Computed values

crystal; symmetry; system; method; remark; result
N replacing O, plus added H, near the interface of an amorphous SiO2 layer on amorphous InGaZnO4; -; 6.3 Å from interface 2 on the amorphous InGaZnO4 side; hybrid DFT (HSE06); "one site in one model; the passivant doesn't stay bonded at the defect"; "total spin magnetisation in charge state +3 1 Bohr magnetons; largest atomic Hirshfeld spin population, on N, charge state +3 0.69 Bohr magnetons"
MgO; -; nitrogen–gallium complex (N_O–Ga_Mg), charge -1, spin 1/2, about C4v symmetry, nucleus: Mg with 6 O at 2.02 to 2.11 Å, 4.24 Å from the atom with the most spin, mean of 4 alike; hybrid DFT (HSE06); "this charge is never the stable one; the isotropic part lacks core polarization"; "A_iso(²⁵Mg) -6.51 MHz; ²⁵Mg axial hyperfine parameter b (A∥ = a + 2b) -0.27 MHz"
fluorinated β-Ga2O3(010), θ(F) = 11.6 nm⁻²; -; ligand transfer F* + BCl3 → Cl* + BFCl2, which hands Cl to a top Ga atom (originally bonded to 3 F and 2 O), cell area 1.37 nm²; RPBE//r2SCAN+rVV10; "r2SCAN+rVV10 missed its lab check on barriers; a higher saddle may lie on the way; a more strongly bound state lies off this path; no saddle was found; the ligand ends on another atom; the surface is metastable, as it has a lower form"; effective activation energy Ea,eff (largest uphill climb from any state to a later one, desorption included) 0.00 eV
Zn adatom on Au(100); -; -; RPBE; the same calculation in r2SCAN+rVV10 missed its lab check on barriers; "minimum activation energy for surface diffusion by hopping 0.475 eV; barrier for replacement of a surface-layer atom by the adatom (exchange process) 0.120 eV"
a-In-Zn-O (cation ratio In:Zn = 1:5); -; Zn atom (bonded to 4 O at 1.95 to 2.11 Å), pristine structure from quench run 6; r2SCAN with semicore states; "such values missed their lab check; a learned potential made the glass"; ⁶⁷Zn NMR quadrupolar coupling parameter C_Q 38.2 MHz
α-quartz SiO2; P3221; Ga on Si's site next to Ga on Si's site, in its lowest form at each charge; DD-r2SCAN; not checked against measurements; "Ω_rel at q = 0 22.6 Å3; formation energy sensitivity to equibiaxial tensile strain in the (001) plane for the defect with charge 0, ∂E_form/∂ε -143 meV/%; strain derivative of the defect formation energy for uniaxial stress along [100] (tensile strain positive), charge state 0, minimum over defect orientations -88 meV/%; rate of change of the formation energy with uniaxial-stress tensile strain along [100], q = 0, highest value over orientations -14 meV/%"
initially unpassivated aluminum (100) surface with sulfur adsorbed to an areal density of 6.3 atoms/nm²; -; reaction 1/2 S2(g) → S(surface), cell area 1.27 nm²; rev-vdW-DF2//r2SCAN+rVV10; "r2SCAN+rVV10 missed its lab check; a rebuilt layer, which a real surface needn't reach"; "mean reaction energy between zero coverage and this coverage -2.63 eV; ΔEr averaged over the coverage interval starting at 3.1 nm⁻² and ending at this coverage -2.63 eV"
hexagonal C2SiTi3; P63/mmc, hexagonal; chromium atom occupying a titanium lattice site (Cr_Ti), energetically preferred site among the inequivalent ones; DFT (r2SCAN); -; "Cr Bader charge 1.04 e; Cr site moment, m(Cr) 1.93 Bohr magnetons; trace of the relaxation volume tensor -3.8 Å3; d_min(Cr-C) 2.05 Å; d_min(Cr-Si) 2.61 Å"
α-Al2O3; -; copper–gallium complex (Cu_i–Ga_Al), charge +2, spin 1/2, about C1 symmetry, nucleus: Cu with 6 O at 1.90 to 2.04 Å and 2 Al at 2.24 to 2.25 Å, part of the defect and with the most spin; DD-PBE0 on HSE06 geometries; -; site spin magnetisation (Voronoi-cell integration) 0.741 electrons
pristine Ag(111); -; ordered monolayer of the carboxylic acid C12H22O2 (R-COOH → RCOO* + ½ H2, R = undec-10-enyl), areal density 3.97 nm⁻², 2-molecule supercell; optB88-vdW on rev-vdW-DF2 geometries; not checked against measurements; ΔE_rxn per molecule (vs uncoated surface + gas, negative if favourable) -1.55 eV
SiO2 on polar GaN surfaces; -; "added O atom (bonded to 3 Ga at 1.92 to 1.95 Å; 1.4 Å into the GaN from the interface at the Ga face (0001) of GaN) at an N vacancy with added O (charge -1; 1.4 Å into the GaN from the interface at the Ga face (0001) of GaN) in a stack"; HSE06 ΔSCF; "atoms' shifts narrowly missed their lab check; one small model of the interface; includes this model's interface dipole"; O 1s chemical shift from the average binding energy in the bulk-like region of the amorphous SiO2 in the absence of the defect -1.05 eV
SiH3Cl* → SiH2Cl* + H* on NiSi(111) (Ni/Si-terminated) with 1.9 nm⁻² of preadsorbed acetylacetonate; -; 1.54 nm² cell, acac: acetylacetonate; rev-vdW-DF2; "this method missed its lab check on clean surfaces' barriers; getting through the layer probably has a higher barrier; the clean surface's cell may differ in width; the clean surface's value is doubtful; it binds differently on the clean surface"; difference in gas-referenced transition-state energy between the covered and clean surfaces (covered − clean) -0.20 eV
a-In-Zn-O (cation ratio In:Zn = 1:2); -; "O atom (bonded to 2 In and 1 Zn; 2.79 Å from the defect) at an O vacancy (charge 0; the missing O was bonded to 2 In and 1 Zn; nearest metals In at 1.6 Å, Zn at 1.6 Å, In at 2.1 Å, Zn at 2.9 Å and Zn at 3.2 Å)"; DFT (r2SCAN); "not checked against measurements; a learned potential made the glass; with the core hole its sign may differ"; "O 1s binding energy shift without final-state effects, relative to the O average in the defect-free film 0.26 eV; O 1s binding energy shift in the initial-state approximation, relative to the same atom without the defect -0.07 eV"
4H-CSi; -; fluorine–scandium complex (F_i–Sc_Si), 4H polytype, charge -1, spin 1/2, on the quasi-cubic site of Si, about C1 symmetry, nucleus: Si with 4 C at 1.87 to 1.91 Å, 1.89 Å from the atom with the most spin; hybrid DFT (HSE06); "this charge is never the stable one; the isotropic part lacks core polarization"; "²⁹Si Fermi contact term 27.2 MHz; ²⁹Si anisotropic hyperfine parameter b (with A∥ = a + 2b) 0.72 MHz"
amorphous InGaZnO4 with a low mass density of 5.24 g cm⁻³; -; "Zn atom (bonded to 3 O; to 4 O without the defect; 2.53 Å from the defect) at an O vacancy with one H 3.7 Å away (charge -1; as H on metal; the missing O was bonded to 1 In and 2 Zn; the metals nearest to the vacant site are In at 1.7 Å, Zn at 1.8 Å, Zn at 1.9 Å, Zn at 2.5 Å and Zn at 3.2 Å)"; DFT (r2SCAN); "such values missed their lab check; a learned potential made the glass; metals trap two of the electrons, and in HSE06 such forms are almost never as stable as charge +1"; "⁶⁷Zn NMR quadrupolar coupling parameter C_Q 50.2 MHz; quadrupolar asymmetry parameter ηQ 0.53"
Ga replacing As near the interface between a HfO2 overlayer and GaAs(110); -; d = 3.1 Å from interface 1 on the GaAs side, upper GaAs (110) face contacting HfO2, 4×Ga coordination; hybrid DFT (HSE06); "one site in one model; this method missed its lab check"; "thermodynamic charge-state transition energy (0/-2) from the valence band top of GaAs 0.72 eV; conduction band minimum of GaAs minus the (0/-2) charge transition level 0.53 eV; trap energy ET − EV for the 0/-2 transition, with respect to the a-HfO2 valence band 4.17 eV; thermodynamic transition level (0/-2), energy below the conduction band minimum of amorphous HfO2 1.38 eV"
(110) superlattice composed of the perovskites SrTiO3 and CaTiO3; -; 1 and 3 cation planes in turn, stress-free, space group Pcc2; r2SCAN+rVV10; not checked against measurements; "average bond length dav of Sr 2.666 Å; shortest Sr bond length 2.476 Å; Sr effective coordination number 10.3; maximum displacement of strontium atoms from their ideal sites 0.16 Å; average bond length dav of Ca 2.483 Å; shortest Ca bond length 2.297 Å"
perovskite KTaO3; -; (111) film at -2% biaxial strain, space group R-3m, pseudocubic axes a ≤ b ≤ c, single domain at 0 K and fixed strain; DFT (LDA); "the same calculation in r2SCAN+rVV10 missed its lab check; the soft mode is very sensitive to the pseudopotentials"; "average static permittivity ⟨εs⟩ 109; static εr perpendicular to the film surface 133; εa(0) 109; static εr along b 109; static dielectric tensor component εcc 109"
TiO2-terminated (001) surface of tetragonal SrTiO3, bare before adsorbing 7.4 HF per nm²; -; cell area 1.21 nm²; r2SCAN+rVV10; a rebuilt layer, which a real surface needn't reach; "E_VBM − E_vac for the upper half of the slab -6.45 eV; local LUMO energy in the slab's upper half (vacuum level as zero) -4.01 eV"
(2×1)-reconstructed silicon (100) surface with one bromine atom bonded to each dimer atom; -; one impact of a neutral 5 eV F atom, incidence normal to the surface, impact site 0.1 Å from the uppermost Si atom, passing 0.77 Å from Br sitting 2.1 Å above the top and 0.10 Å from Si sitting at the top, target at 0 K, depths relative to the host's topmost atom, positive down; r2SCAN molecular dynamics; one trajectory, not a mean; "substrate kinetic energy Ek at 1.2 fs 0.00 eV; substrate kinetic energy Ek at 9.7 fs 0.00 eV; substrate kinetic energy Ek at 18 fs 0.01 eV; substrate kinetic energy Ek at 26.5 fs 0.03 eV; substrate kinetic energy Ek at 31.2 fs 0.41 eV; substrate kinetic energy Ek at 40.4 fs 1.95 eV"
wurtzite-structure ZnO containing 8.33 at.% sodium and 8.33 at.% gallium relative to total cations; -; σ = 0, Zn40Na4Ga4O48 SQS (one configuration), homogeneous P reversal, wurtzite → h-BN-like → inverted wurtzite; DFT-PBEsol; not checked against measurements; "polarization reversal barrier 83.6 meV per formula unit; relative energy of the reversed state (initial state = 0, dopants not redistributed) 4.0 meV per formula unit; switched charge density along c divided by two (Ps) 83.8 μC/cm²"
the gas-phase dissociative ionization e⁻ + Y(NH2)(NMe2)2 → Y(NH2)(NMe2)⁺ + NMe2 + 2 e⁻; -; -; PBE0-D3(BJ)//ωB97X-D3(BJ); not checked against measurements; 0 K thermochemical threshold energy 8.71 eV
slab of Pca2_1 ZrO2(111) in contact on both sides with the (111) surface of short-circuited silver electrodes; -; 6 cation monolayers, single-domain state, abrupt contacts to face-centred cubic Ag strained onto the film, P defined relative to centrosymmetric cubic fluorite; r2SCAN+rVV10; not checked against measurements; "minimum in-plane principal strain applied to the electrode to match the film (positive for tension) -6.2 %; major principal strain imposed on the electrode to fit the film (positive in tension) -3.7 %"
product complex of the gas-phase ligand exchange Sc(N(CH3)2)3 + Zn(C2H5)2 → Sc(N(CH3)2)2(C2H5) + Zn(N(CH3)2)(C2H5); -; spin-zero state; ωB97X-D3(BJ); -; "Sc–N distance (bond broken in the reaction) 2.17 Å; Sc-N Mayer bond order (bond broken by the reaction) 0.49; Zn–C distance (bond broken in the reaction) 4.75 Å; Zn-C Mayer bond order (bond broken by the reaction) 0.00; distance between the Sc and C atoms that become bonded in the reaction 2.19 Å; Mayer bond order of the new Sc–C bond made by the reaction 0.98"
non-crystalline In–Ga–Zn oxide with [In]:[Ga]:[Zn] = 3:2:1; -; O atom (bonded to 1 In and 2 Ga at 1.85 to 2.20 Å), pristine structure from quench run 6; LAK on r2SCAN geometries; "such values missed their lab check; a learned potential made the glass"; electric quadrupole coupling constant C_Q of the O-17 nucleus 5.11 MHz
cubic W; Im-3m, cubic; unsupported (110) film with a thickness of 1.12 nm, made, slab of 5 atomic layers, ordered Cl adlayer (7 atoms/nm²) on the top surface, 300 K, transport along [1-1-1]; DFT (r2SCAN); "not checked against measurements; the adsorbed atoms are so close that they probably repel and overlap"; "ballistic electrical conductance per unit transverse length 12.4 G₀/nm; G_ballistic/A 0.858 ×10¹⁵ S/m²; specific ballistic conductance (G/A) divided by its bulk value 1.03; fraction of bulk conductivity at the same constant scattering time 0.685; ballistic conductance relative to the clean film along the same crystal direction 0.757"
Fe on Mo's site beside a vacancy of Se in free-standing monolayer 2H-MoSe2; -; -; hybrid DFT (HSE06); not checked against measurements; Eb for neutral defects (isolated defects minus complex) 1.33 eV
a single Sn adatom on Mo(211); -; -; transition-state theory on RPBE with r2SCAN+rVV10's prefactor; "the same calculation in r2SCAN+rVV10 missed its lab check on barriers; the prefactor is assumed, and may be tenfold off"; "exchange rate per path with a surface atom at 25 °C 1.3e-14 s⁻¹; exchange rate per path with a surface atom at 100 °C 2.3e-09 s⁻¹; exchange rate per path with a surface atom at 250 °C 0.0023 s⁻¹; exchange rate per path with a surface atom at 400 °C 4.8 s⁻¹"
fluorinated monoclinic HfO2(-111), with 18.3 F per nm²; -; ligand transfer F* + Si(CH3)3(NMe2) → NMe2* + SiF(CH3)3, which hands NMe2 to a top Hf atom (originally bonded to 5 F and 3 O), 1.31 nm² cell; HSE06-D3(BJ)//r2SCAN+rVV10; "not checked against measurements; the starting site has a lower form; the surface is metastable, as it has a lower form"; "adsorption energy before reaction (negative if bound) -0.73 eV; overall reaction energy, separated reactants to separated products 0.01 eV; reaction energy before product desorption, relative to the separated reactants -0.47 eV; desorption energy of the gaseous reaction product 0.48 eV; ΔE (separated reactants → separated products, most stable surface structure found) -0.15 eV"
initially bare monoclinic ZrO2 (-111) surface at a HBr coverage of 5.3 nm⁻²; -; removal of one surface atom as ZrBr4(g), cell area 1.33 nm²; HSE06//r2SCAN+rVV10; "not checked against measurements; a rebuilt layer, which a real surface needn't reach; an upper bound"; E_rem, lowest value among the sites found, any ligands sourced from the surface 4.53 eV
ligand-exchange reaction SiHCl3 + Si(CH3)3[N(CH3)2] → SiCl3N(CH3)2 + SiH(CH3)3 in the gas phase; -; -; r2SCAN-D4//ωB97X-D3(BJ); not checked against measurements; enthalpy change of the reaction at 298 K -19.7 kJ/mol
cubic NiSi2; Fm-3m, cubic; tin diffusion by exchange with a vacancy, on the Si sublattice, in a pair with one Si vacancy; DFT (r2SCAN); -; "QTAIM (Bader) net atomic charge of Sn at the saddle point 0.59 e; m_Sn at the TS 0 Bohr magnetons; V_rel (saddle point) 3.7 Å3; shortest Sn–Ni separation in the transition-state geometry 2.42 Å; shortest Sn–Si separation in the transition-state geometry 2.76 Å"